First-principles data

crystal, symmetry, case, method, remark, net magnetic moment [μB per atom]
In2AgCoBa, "I4mm, no. 107", -, LAK, doubtful, 0.40
PdCo5, P-6m2, -, DFT (PBEsol), -, 1.44
Co5Cu, P-6m2, -, DFT (PBEsol), -, 1.33
Fe2Co4InSi, R-3m, -, r2SCAN meta-GGA, -, 1.37
WC-type vanadium carbide, -, -1% biaxial strain in the (0001) plane, WC, -, 0.30
Co2PdFe, "I4/mmm, no. 139", -2.4% biaxial strain in the (001) plane, WC, -, 1.62
FeRu, "Cmmm, no. 65", at 8 GPa, DFT (PBE), -, 1.56
RuNi2Co, "P3m1, no. 156", -, DFT (PBEsol), -, 0.55